Computed values

According to DFT (PBEsol), MnAu8Cu2 (C2/m) has a shortest interatomic distance d_min of 2.674 angstrom.
According to DFT (PBEsol), the (112̄0) facet of RuIr₃ (R3̄m, No. 166) (8.1 Å film) has a mean density of states in a window of roughly ±0.2 eV centred on EF of 1.257 states/eV per atom.
According to HSE06 hybrid DFT, Ti₃VC₂Sb₂ (P3m1, No. 156) has a mean density of states in a window of roughly ±0.2 eV centred on EF of 0.375 states/eV per atom.
At the r2SCAN meta-GGA level, Ta₄W₅ (I4/mmm, No. 139) shows a mass per unit volume of 18.14 g/cc, a ⟨dNN⟩ of 2.759 angstrom, an a of 9.673 angstrom, a lattice parameter c of 3.214 angstrom and a mean interatomic distance between tantalum and its 14 nearest neighbouring atoms of 2.989 angstrom.
According to PET-OMat-S (machine-learned potential), TiNbSi (Ima2) has a VRH shear modulus G of 89.00 GPa, a polycrystalline Young's modulus (Hill) of 225.3 GPa, a maximum zone-centre vibrational frequency of the computational cell of 419.3 cm-1, a formation energy referenced to the I4/mcm phases of Ti₂Si and Nb₂Si of -3.003 meV per atom, a ν_VRH of 0.266 and a longitudinal wave speed cL in a polycrystal of 6.920 km/s.
According to SevenNet-0 (machine-learned potential), Zn replacing Pt (Zn_{Pt}) in Nb₂Mn₃Pt (R3̄m, No. 166) (1 in 4) has an energy of substitution of 0.99 eV.
According to HISS, YSc6Se7S (P1) (close pair) has a mean density of states in a window of roughly ±0.4 eV centred on EF of 0.324 states/eV per atom.
According to DFT-LDA, the (100) facet of Cd₄AsSe₂I (I4̄2m, No. 121) (15.6 Å film) (remark: doubtful: it includes the strain energy of another functional's geometry) has a surface formation energy of 0.45 J/m^2.
At the EAM (force field) level, Mg₂CuAl (P4mm, No. 99) shows a frequency of the lowest Γ-point optical mode (negative values denote imaginary frequencies) of 97.27 cm-1.
According to PET-OMat-S (machine-learned potential), a neutral Cs vacancy in Cs2MgPb (Cmcm) (32-atom cell, from the pure elements) has a formation energy E_f of 0.61 eV.
At the DFT (PBEsol) level, the (001) facet of NbNiAs (Pnma, No. 62) (10.8 Å film) shows a surface formation energy of 2.04 J/m^2.
According to PBEsol+DMFT, the (101̄0) facet of Ti₆Ga₂As (P6̄2m, No. 189) (12.1 Å film) has a largest paramagnetic-state d-shell local moment at long times of 0.622 Bohr magnetons, a max. instantaneous d moment of 1.758 Bohr magnetons and a mass enhancement m*/m of 1.358.
According to HSE06 hybrid DFT, a (110)-oriented film of platinum silicide (about 8 Å thick) has a calculated VBM–CBM gap of 0.00 eV.
At the DFT (PBEsol) level, MoPt2SiGe2 (Pmc21) shows a ΔHf of -0.52 eV per atom.
At the r2SCAN+rVV10 level, Si replacing Bi (Si_{Bi}) (site 2 of 3) in nevskite (bismuth monoselenide) (5.56% Si) shows an a of 4.166 angstrom, a lattice parameter c of 23.63 angstrom, an average distance from the dopant site to its 6 nearest neighbors of 2.834 angstrom and a volume change per atom of -1.552 %.
At the DFT-LDA level, the (11-20) surface of Nb2CuCS2 (P3m1) (5.0 Å film) shows a vacuum work function of 4.85 eV.